Calculated properties

We ran r²SCAN on Pd₂Si(1 0 0) surface (space group P4/nmm) (9.3 Å film) and found that its average nearest-neighbor distance is 2.356 Å, its slab thickness d between the centres of the outermost atoms is 7.756 Å and its smallest interatomic separation is 2.315 Å. When the (101) surface of SrRu2Ge2 (space group I4/mmm) (11.9 Å film) is calculated with r²SCAN, the average nearest-neighbor distance is 2.548 Å, the slab thickness d between the centres of the outermost atoms is 10.82 Å and the smallest interatomic separation is 2.326 Å. We ran r²SCAN on MgIn₂(0 1 0) surface (space group Cm) (10.0 Å film) and found that its average nearest-neighbor distance is 3.052 Å, its slab thickness d between the centres of the outermost atoms is 8.307 Å and its smallest interatomic separation is 2.982 Å. When a (110) film of MoNi2Zn (about 7 Å thick, with W for the outermost Mo) is calculated with PBEsol, the average nearest-neighbor distance is 2.487 Å, the geometric thickness (center to center of the outermost atoms) is 5.856 Å and the distance from a substituent to the closest unsubstituted atom of the slab is 2.529 Å. We ran r²SCAN on the (010) surface of NiAuZn3 (space group P21/m) (7.3 Å film) and found that its average nearest-neighbor distance is 2.507 Å, its slab thickness d between the centres of the outermost atoms is 5.601 Å and its smallest interatomic separation is 2.441 Å. When CoAl₆Ge₂(101̄0) surface (space group P6̄2m) (5.7 Å film) is calculated with r²SCAN, the average nearest-neighbor distance is 2.497 Å, the slab thickness d between the centres of the outermost atoms is 4.309 Å and the smallest interatomic separation is 2.440 Å. We ran r²SCAN on Lu₂Pt(0 1 0) surface (space group Pnma) (4.6 Å film) and found that its average nearest-neighbor distance is 2.698 Å, its slab thickness d between the centres of the outermost atoms is 2.640 Å and its smallest interatomic separation is 2.698 Å. When MoNi₂Al(1 1 0) surface (space group P4/mmm) (3.8 Å film) is calculated with r²SCAN, the average nearest-neighbor distance is 2.410 Å, the slab thickness d between the centres of the outermost atoms is 2.448 Å and the smallest interatomic separation is 2.401 Å. When the (110) surface of NbRh4Al5 (space group P4/mmm) (6.3 Å film) is calculated with r²SCAN, the average nearest-neighbor distance is 2.551 Å, the slab thickness d between the centres of the outermost atoms is 4.317 Å and the smallest interatomic separation is 2.474 Å. We ran r²SCAN on the (10-10) surface of Ca3MnGa3Ge2 (space group P-62m) (18.1 Å film) and found that its average nearest-neighbor distance is 2.797 Å, its slab thickness d between the centres of the outermost atoms is 17.32 Å and its smallest interatomic separation is 2.653 Å. When ordered Rb₀.₅Li₀.₅Cl(1 0 0) surface (space group Cmcm) (6.1 Å film) is calculated with HSE06, the average nearest-neighbor distance is 2.527 Å, the slab thickness d between the centres of the outermost atoms is 4.243 Å and the smallest interatomic separation is 2.204 Å. We ran r²SCAN on Rh₄NiIn₅(1 1 0) surface (space group P4/mmm) (8.8 Å film) and found that its average nearest-neighbor distance is 2.699 Å, its slab thickness d between the centres of the outermost atoms is 7.027 Å and its smallest interatomic separation is 2.582 Å. We ran r²SCAN on Ba₅Sr₂(112̄0) surface (space group R3̄m) (3.4 Å film) and found that its average nearest-neighbor distance is 4.256 Å, its slab thickness d between the centres of the outermost atoms is 0.000 Å and its smallest interatomic separation is 4.202 Å. When the (100) surface of Ga2Al3As3Sb2 (space group I-4m2) (6.2 Å film) is calculated with HSE06, the average nearest-neighbor distance is 2.516 Å, the slab thickness d between the centres of the outermost atoms is 4.865 Å and the smallest interatomic separation is 2.450 Å. We ran r²SCAN on LaSc₂Ni(1 1 0) surface (space group P4/mmm) (11.4 Å film) and found that its average nearest-neighbor distance is 2.740 Å, its slab thickness d between the centres of the outermost atoms is 9.302 Å and its smallest interatomic separation is 2.508 Å. We ran HSE06 on orthorhombic BiF₃(1 0 0) surface (9.8 Å film) and found that its average nearest-neighbor distance is 2.137 Å, its slab thickness d between the centres of the outermost atoms is 9.050 Å and its smallest interatomic separation is 2.041 Å. When ordered BaCd₀.₅Zn₀.₅OS(112̄0) surface (space group P3m1) (6.1 Å film) is calculated with HSE06, the average nearest-neighbor distance is 2.196 Å, the slab thickness d between the centres of the outermost atoms is 4.397 Å and the smallest interatomic separation is 1.837 Å. When a (110) slab of Zr₂NbIn (about 12 Å thick, with Sn for the outermost In) is calculated with PBEsol, the average nearest-neighbor distance is 2.906 Å, the geometric thickness (center to center of the outermost atoms) is 10.44 Å and the distance from a substituent to the closest unsubstituted atom of the slab is 3.051 Å. We ran r²SCAN on Sc₃RuPd₂(1 0 1) surface (space group P4/mmm) (9.2 Å film) and found that its average nearest-neighbor distance is 2.703 Å, its slab thickness d between the centres of the outermost atoms is 8.073 Å and its smallest interatomic separation is 2.515 Å. We ran r²SCAN on LuZn₂(1 1 0) surface (space group Imma) (9.1 Å film) and found that its average nearest-neighbor distance is 2.642 Å, its slab thickness d between the centres of the outermost atoms is 8.354 Å and its smallest interatomic separation is 2.502 Å. When Cu₂ZrSSeTe(0 0 1) surface (space group C2/m) (21.1 Å film) is calculated with HSE06, the average nearest-neighbor distance is 2.447 Å, the slab thickness d between the centres of the outermost atoms is 20.11 Å and the smallest interatomic separation is 2.362 Å. We ran r²SCAN on Sc₃HfPd₄(112̄0) surface (space group R3̄m) (6.9 Å film) and found that its average nearest-neighbor distance is 2.736 Å, its slab thickness d between the centres of the outermost atoms is 4.783 Å and its smallest interatomic separation is 2.658 Å. We ran r²SCAN on Zr₃RhN(1 1 0) surface (space group Cmcm) (9.4 Å film) and found that its average nearest-neighbor distance is 2.288 Å, its slab thickness d between the centres of the outermost atoms is 8.363 Å and its smallest interatomic separation is 2.063 Å. When Ruddlesden-Popper Ba₂SnO₄(1 0 0) surface (10.4 Å film) is calculated with HSE06, the average nearest-neighbor distance is 2.223 Å, the slab thickness d between the centres of the outermost atoms is 8.420 Å and the smallest interatomic separation is 2.035 Å.